Compound	Space group	System	Functional	Remark	Result
interstitial Nb in amorphous InGaZnO4	-	q = +5, E_F = E_g/2 above the VBM, average of the lowest-energy sites of all cells	DFT (r2SCAN)	not checked against measurements; a learned potential made the glass	solution energy relative to bulk Nb -6.51 eV; solution energy relative to an isolated Nb atom -12.93 eV
amorphous hydrogenated silicon with 10 at.% hydrogen content (simulated as H12Si108)	-	reaction Si-H + HBr → Si-Br + H2 of one molecule with one Si-H bond, one 1.49 Å Si–H bond picked for a low transition state, attacked Si bonded to H at 1.49 Å and Si at 2.32, 2.32 and 2.35 Å, leaving H bonded to 1 Si	PBE0-D3(BJ) on r2SCAN+rVV10 geometries	barely checked against measurements; a learned potential made the glass; other bonds change too; some cells of the glass have a lower form; probably about 0.2 eV too low, to judge by coupled cluster on molecules; the highest of 3 saddles; a higher saddle may lie on the way	energy of the transition state with respect to the separated reactants (free molecule and glass) -0.09 eV
reaction TaCp2N* → TaCp2* + N* on N-terminated ε-TaN(10-11)	-	-	harmonic transition-state theory on r2SCAN+rVV10//rev-vdW-DF2	the same calculation in rev-vdW-DF2 missed its lab check on barriers; the saddle has no imaginary mode on a rigid slab; the barrier may be far too high, as the path may not begin at the reactant's lowest pose	log10(k_rev/s⁻¹) at 300 °C, per site at unit coverages 0.6
BH2 adsorbed on (110)-oriented molybdenum after prior adsorption of 2.3 C₅H₅ groups per nm²	-	simulation cell of 1.75 nm² in the surface plane	rev-vdW-DF2	-	sum of net atomic Bader charges over the adsorbate -0.76 e; adsorbate-induced work function change 0.15 eV; upper end of the adsorbate's harmonic vibrational spectrum 2283 cm⁻¹
V_O with 2 N substituting for 2 adjacent O, near the amorphous La2O3/amorphous SiO2 interface	-	d_int = 0.5 Å (in a-La2O3, from interface #1)	hybrid DFT (HSE06)	one site in one model	net spin moment of the cell at charge +2 0.00 μ_B
a-InGaZnO (In:Ga:Zn = 5:1:3)	-	O atom (neighbours Zn at 1.93 Å (which has 4 O), In at 2.15 Å (6 O), In at 2.17 Å (5 O), In at 2.22 Å (5 O)), quenched, defect-free, sample ID 2, 1 eV broadening applied, energy calibrant: measured ZnO peak	r2SCAN with half a core hole	not checked against measurements; a learned potential made the glass	maximum cross-section σ_max of the 1st of 3 O K-edge absorption peaks 0.86 Mb; O K-edge XANES peak height (absolute cross section, 2nd of 3 peaks) 0.95 Mb; O K-edge NEXAFS cross section at the 3rd of 3 maxima 1.17 Mb
zirconium mononitride (ZrN)	Fm-3m	freestanding 2.29-nm-thick (100)-oriented thin film, 10-layer slab at 300 K, current in the [011] direction	PBEsol on rescaled r2SCAN geometries	not checked against measurements	Sharvin conductance per width G_Sh/W at a Fermi-level offset of -0.2 eV 28.8 G₀/nm; Sharvin conductance per width G_Sh/W at a Fermi-level offset of -0.1 eV 29.9 G₀/nm; Sharvin conductance per width G_Sh/W at a Fermi-level offset of +0.1 eV 31.8 G₀/nm; Sharvin conductance per width G_Sh/W at a Fermi-level offset of +0.2 eV 32.2 G₀/nm
P42/nmc tetragonal Hf0.25Zr0.75O2, Sr on 6.25% of cation sites, compensating O vacancies on 3.12% of O sites	-	fully relaxed, single Zr23Hf7Sr2O62 SQS	DFT (r2SCAN)	the same calculation in r2SCAN+rVV10 missed its lab check; the tetragonal cell is distorted, and is tetragonal only on average; nearer to cubic than to tetragonal	average clamped static dielectric constant 32.7; smallest principal component of the clamped static dielectric tensor 27.7; intermediate principal value of the clamped static dielectric tensor 31.2; maximum principal value of the clamped static dielectric tensor (constant strain) 39.4
α-cristobalite SiO2 (101) with silanol number α_OH = 4.9 nm⁻² (single silanols)	-	Ni atom (in CHNiO2; bonded to 2 O and C, and to 2 O of the surface) of the adsorbed product of the step O-Ni(C5H5)* + HCOOH → O-Ni(O2CH)* + CpH (earlier: NiCp2 binds at O-H and loses Cp as CpH), areal coverage of 0.61 per square nanometer	r2SCAN ΔSCF on r2SCAN+rVV10 geometries	not checked against measurements; the product may have lower forms; less sure, as electrons probably drifted into a level that the hole pulls down; about the mean of a spin-split line; functionals disagree widely; less sure for a transition metal in a compound	Ni 2p3/2 core-level shift with respect to Ni bound to 4 C atoms in gaseous Ni(CO)4 -0.31 eV; core-hole screening part of the Ni 2p3/2 CLS relative to Ni coordinated to 4 C in an isolated Ni(CO)4 molecule -0.08 eV
Ca-substituted Pbca Hf0.5Zr0.5O2 (antipolar orthorhombic), Ca/(all cations) = 6.25%, compensating O vacancy site fraction = 3.12%	-	in-plane cell vectors of the polar phase's (001) plane scaled by -2% biaxial strain, own orientation of lowest energy, one special quasi-random Hf15Zr15Ca2O62 cell	r2SCAN+rVV10	-	effective coordination number around O 3.4; mean bond distance of O to its bonded neighbours 2.136 angstrom
monoclinic hafnium dioxide	-	complex of a vacancy on the O sublattice and Mg at the Hf position, O site with Hf coordination number 3 and average bond distance 2.08 Å, supercell moment 1 μB for charge -1, 0 μB for charge -2, metastable atomic arrangement for charge -2	DFT (r2SCAN)	this method missed its lab check	trap level E_t − E_v (-/2-) 4.33 eV; trap depth E_c − E_t (-/2-) 0.25 eV
diamond cubic Si	Fd-3m	In on Si's site next to interstitial Ni, charge 0, spin 1/2, about Cs symmetry, nucleus: Si with 4 Si at 2.36 Å, 5.89 Å from the atom with the most spin, mean of 2 alike	hybrid DFT (HSE06)	the isotropic part lacks core polarization	eigenvalue of A(²⁹Si) closest to zero -12.7 MHz; median-magnitude eigenvalue of A(²⁹Si) -13.2 MHz; largest-magnitude principal component of A(²⁹Si) -20.0 MHz
Ru diffusion along the Σ5 (310)[001] symmetric tilt grain boundary in fcc Rh	-	-	DFT (PBEsol)	the same calculation in r2SCAN missed its lab check	vacancy-mediated migration barrier of substitutional Ru on Rh sites along [001], as an Ru–vacancy pair 1.05 eV; vacancy-mediated migration barrier of substitutional Ru on Rh sites along [1-30], as an Ru–vacancy pair 1.18 eV; Ru interstitial(cy) migration barrier along [001] 0.35 eV
boron monoarsenide (BAs)	F-43m	iron on the boron sublattice at the B-core 90° Shockley partial dislocation, Burgers vector 1/6⟨112⟩, line along ⟨110⟩, glide plane (111), core structure: glide set, with the double-period reconstruction, one defect per 13.5 Å of line	DFT (r2SCAN)	this method missed its lab check in Si; the clean dislocation would itself be charged	E_b to the dislocation (E_b > 0 attractive), E_F at midgap, q_core = 0, q_bulk = -1 1.36 eV
monoclinic HfO2(001) film with Ti3AlC(001) top and bottom electrodes	-	Ti atom (bonded to 3 O at 2.17 to 2.39 Å, 2 Al at 2.59 to 3.01 Å and 1 Ti at 3.33 Å; 3.2 Å from the defect's centre; 1.0 Å outside the electrode's outer plane) at F on C's site (2.1 Å into the electrode from the electrode's outer plane) in a stack	PBEsol ΔSCF on r2SCAN geometries	atoms' shifts narrowly missed their lab check; one small model of the interface; includes a wider rearrangement of the stack; the stack's own moments are left out	XPS binding-energy shift of Ti 2p from the same atom's defect-free value 0.18 eV; initial-state component of the Ti 2p CLS vs. the same atom in the defect-free cell 0.41 eV; screening part of the defect-induced Ti 2p core-level shift (same atom, with vs. without the defect) -0.23 eV
amorphous In-Zn oxide (In:Zn = 1:2)	-	O atom (bonded to 4 In at 2.08 to 2.35 Å), defect-free, quenched sample 5	r2SCAN with semicore states	such values missed their lab check; a learned potential made the glass	¹⁷O C_Q -2.27 MHz
hydrogen interstitial defect in a-In-La-O, In/La = 5/1	-	averaged over sites	DD-PBE0	a learned potential made the glass; not checked against measurements; some of its traps are shallow in r2SCAN, and may ionise in a larger cell	trap depth E_c − E_t (+/-) -0.34 eV; energy separation E_C − E_T for the +1/-1 transition, each charge state having made any downhill hop -0.34 eV
planar-constrained layered-hexagonal Al0.75Sc0.25N with charge-balancing vacancies at 2.08% of cation sites and 2.08% of N sites	-	fully relaxed, single Al35Sc12N47 SQS	HSE06 on r2SCAN+rVV10 geometries	not checked against measurements	energy relative to the wurtzite-type (B4) structure 83.2 meV per formula unit
cyclo-[CH(SiH3)CHCHCHCH] on Si-terminated Mo5Si3(110)	-	-	rev-vdW-DF2	some starts fell apart, so it may be short-lived	ΔE_ZPE,ads -0.03 eV; sum of net atomic Bader charges over the adsorbate -1.50 e; work function shift on adsorption at 1 adsorbate per 1.01 nm² -0.66 eV; upper end of the adsorbate's harmonic vibrational spectrum 3096 cm⁻¹
aqueous cleavage of the Si-O bond of Si(OSi(OH)3)F2-OSi(OH)3 (a cluster model of SiO2) by acid hydrolysis with H3O⁺	-	3 additional explicit H₂O, etchant at 1 mol L⁻¹, associative reaction path	LC-ωPBE-D3(BJ)/SMD//B3LYP-D4	this method missed its lab check; probably too high, as the hydronium must stay beside the bond	G(reactant complex) − G(separated reactants) at 25 °C 26.5 kJ/mol; first transition-state free energy referenced to the reactants at infinite separation (silicon–oxygen bond formation, 25 °C) 60.9 kJ/mol; G(first intermediate, adduct) − G(separated reactants) at 25 °C 57.0 kJ/mol; ΔG(separated reactants → TS2) at 25 °C (H transfer) 77.8 kJ/mol; ΔG of the second intermediate vs. separated reactants (adduct, 25 °C) 74.4 kJ/mol; ΔG(separated reactants → H-transfer TS3) at 25 °C 75.6 kJ/mol
one Cr atom on free-standing single-layer trigonal-prismatic (1H) MoS2 with one top-face S vacancy, at 6% biaxial tensile strain	-	as adsorbed, bottom-side approach	r2SCAN+rVV10	this method missed its lab check	height relative to the layer mid-plane (negative below) -2.35 angstrom
β-Si3N4	P63/m	C on Si's site next to Ge on Si's site, charge +1, spin 1/2, about C1 symmetry, nucleus: Si with 4 N at 1.72 to 1.73 Å, 1.72 Å from the atom with the most spin	r2SCAN on HSE06 geometries	the isotropic part lacks core polarization	Si-29 contact hyperfine constant 30.7 MHz; anisotropic part b of the silicon-29 hyperfine interaction (where A∥ = a + 2b) 0.70 MHz
V_O in a-In-W-Zn-O (In:W:Zn = 3:1:2)	-	-	DFT (r2SCAN)	a learned potential made the glass; probably too shallow; leaves out levels buried in the valence band; some of its traps are shallow in r2SCAN, and may ionise in a larger cell	σ of the occupied KS defect level over sites, charge 0 0.45 eV
zb-AlN:In,La with In on 8.33% and La on 8.33% of cation sites	-	fully relaxed, single Al40In4La4N48 SQS	DFT (r2SCAN)	not checked against measurements	lattice parameter a 4.519 angstrom